First-principles data

With HSE06 hybrid DFT, we obtain for a neutral W monovacancy (V_W) (site 1 of 3) in W3MoS4Se4 (Pmm2) (24-atom cell) a total spin magnetic moment of the cell of 0.000 Bohr magnetons and a maximum local spin moment of 0.000 Bohr magnetons. With DFT-LDA, we obtain for a neutral Sc monovacancy (V_Sc) in ScAlN2 (P4/mmm) (32-atom cell) (remark: doubtful) a total spin magnetic moment of the cell of 0.462 Bohr magnetons and a maximum local spin moment of 0.116 Bohr magnetons. With optB88-vdW, we obtain for a substitutional vanadium impurity at the Mo site in Rb2MoO4 (P-1) (1 in 4) a total spin magnetic moment of the cell of 1 Bohr magnetons and a maximum local spin moment of 0.344 Bohr magnetons. Calculations on a neutral In monovacancy (V_In) (next to 1 P and 3 Sb) in In2PSb (R3m) (32-atom cell) with DFT (PBEsol) (remark: doubtful) yield a total spin magnetic moment of the cell of 0.012 Bohr magnetons and a maximum local spin moment of 0.001 Bohr magnetons. Calculations on a substitutional S impurity at the P site (S_P) in a sheet of BP (1 in 16) with r2SCAN meta-GGA (remark: doubtful) yield a total spin magnetic moment of the cell of 1 Bohr magnetons. With DFT-LDA, we obtain for a neutral Zn monovacancy (V_Zn) (site 3 of 3) in 6H-ZnS (P63mc) (36-atom cell) (remark: doubtful) a total spin magnetic moment of the cell of 0.112 Bohr magnetons and a maximum local spin moment of 0.017 Bohr magnetons. With PBE+D3(BJ), we obtain for a neutral In-on-Se antisite (In_Se) in In4Te2SeS (P3m1) (32-atom cell) (remark: doubtful: the moment doesn't fit the electron count, so bands are partly filled on this k-mesh) a total spin magnetic moment of the cell of 0.557 Bohr magnetons and a maximum local spin moment of 0.076 Bohr magnetons. With DFT (PBE), we obtain for a substitutional As impurity at the Se site (As_Se) in a sheet of SnSSe (8.33% As) a total spin magnetic moment of the cell of 1 Bohr magnetons and a maximum local spin moment of 0.147 Bohr magnetons. Calculations on Cu substituting for Mn in β-Mn2V2O7 (C2/m) (1 in 6) with DFT (PBE) yield a total spin magnetic moment of the cell of 24 Bohr magnetons and a maximum local spin moment of 4.227 Bohr magnetons. With AM05, we obtain for Ta substituting for Hf (site 1 of 2) in Hf2Si3C5 (Cm) (1 in 6) (remark: doubtful: the moment doesn't fit the electron count, so bands are partly filled on this k-mesh) a total spin magnetic moment of the cell of 0.748 Bohr magnetons and a maximum local spin moment of 0.178 Bohr magnetons. With DFT (PBEsol), we obtain for a neutral Ga-on-Te antisite (Ga_Te) in a sheet of GaTe (36-atom cell) (remark: doubtful) a total spin magnetic moment of the cell of 1 Bohr magnetons. With PBE+D3(BJ), we obtain for a substitutional As impurity at the S site (As_S) (site 1 of 3) in Sn2PtS6 (P-3m1) (1 in 24) (remark: doubtful: the moment doesn't fit the electron count, so bands are partly filled on this k-mesh) a total spin magnetic moment of the cell of 0.783 Bohr magnetons and a maximum local spin moment of 0.122 Bohr magnetons. Calculations on Sb substituting for Se in Bi2O2Se (I4/mmm) (1 in 5) with r2SCAN+D3(BJ) (remark: doubtful) yield a total spin magnetic moment of the cell of 1 Bohr magnetons and a maximum local spin moment of 0.336 Bohr magnetons. Calculations on In substituting for Cd (site 2 of 3) in CdZnTe2 (P3m1) (8.33% In) with DFT (PBEsol) (remark: doubtful) yield a total spin magnetic moment of the cell of 0.333 Bohr magnetons and a maximum local spin moment of 0.059 Bohr magnetons. Calculations on a neutral Sn vacancy (next to 4 Ge) in Sn2Ge7Si3 (P3m1) (36-atom cell) with DFT (PBEsol) (remark: doubtful: the moment doesn't fit the electron count, so bands are partly filled on this k-mesh) yield a total spin magnetic moment of the cell of 0.664 Bohr magnetons and a maximum local spin moment of 0.155 Bohr magnetons. With DFT (PBE), we obtain for Ag substituting for Zn (site 2 of 3) in CdZn3O4 (Pm) (under -1.5% of biaxial strain in the (001) plane (on the ordered crystal's own axes), 1 in 12) a total spin magnetic moment of the cell of 1 Bohr magnetons and a maximum local spin moment of 0.273 Bohr magnetons.